First-principles data

Task: estimate the r²SCAN result for a neutral missing gallium atom (site 1 of 4) in Ga₄AlAsSb₄ (Imm2) (calculated in a cell of 30 atoms).
Answer: mean outward shift of the defect site's first shell of neighbours -0.158 Å and largest shift of a host atom 0.273 Å

Task: estimate the r²SCAN result for Rb2InGaAs2O (Cm).
Answer: bulk modulus 31 GPa

Task: estimate the r²SCAN result for CuAl₇ (Fm3̄m) (remark: doubtful: the k-mesh, or the interpolation on it, may be too coarse).
Answer: density of states within about 0.4 eV of the Fermi level 0.322 states/eV per atom

Task: estimate the HSE06 result for the (100) surface of ZrTi4Ir (C2/m) (8.1 Å film).
Answer: work function 3.50 eV

Task: estimate the r²SCAN result for the (10-10) surface of Cs3AuO (P63/mmc) (20.1 Å film).
Answer: ionization potential 2.91 eV

Q: What does r2SCAN+D3(BJ) give for substitutional tin on the silver site in chalcopyrite AgAlTe₂ (1-in-8 replacement)?
A: The substitution energy is 2.35 eV.

Q: What does HSE06 give for ZnAl2SiAs4 (I-42m)?
A: The hole mass (harmonic mean over directions) is 0.269 m_e, the shear modulus (Hill average) is 45.54 GPa, the Young's modulus (Hill average) is 113.8 GPa, the elastic constant C11 is 118.0 GPa, the elastic constant C12 is 53.25 GPa and the elastic constant C13 is 55.43 GPa.

Task: estimate the DD-RSH-CAM result for Bi substituting for Sn in Al2SnWO8 (Cm) (1 in 4) (remark: doubtful).
Answer: calculated widest gap near the Fermi level 2.555 eV